Computed values

r²SCAN on HSE06 geometries predicts that a Mg_{Al}-Cu_{i} pair in alpha-Al2O3 (R-3c) (charge +1, spin 1/2, about C1 symmetry, nucleus: O with 4 Al at 1.91 to 2.11 Å and 1 Cu at 1.96 Å, 1.96 Å from the atom with the most spin) (remark: in a test radical the isotropic part was over 25% off the all-electron value) has a Fermi contact hyperfine coupling a_iso of ¹⁷O of -32.8 MHz and a ¹⁷O dipolar hyperfine coupling T (A∥ = a_iso + 2T) of -14.8 MHz. DD-PBE0 on HSE06 geometries gives Si on Hf's site next to interstitial H in HfO2 (Pca21) (charge 0, spin 1/2, about C1 symmetry, nucleus: O with 1 H at 1.00 Å and 3 Hf at 2.16 to 2.26 Å, 2.8 Å from the atom with the most spin) (remark: this charge is never the stable one; the electron may be partly the host's own) a Fermi contact hyperfine coupling a_iso of ¹⁷O of -65.2 MHz, a ¹⁷O dipolar hyperfine coupling T (A∥ = a_iso + 2T) of -15.7 MHz, a ¹⁷O NQCC of -5.39 MHz and a Voronoi spin population of the atom of 0.086 electrons.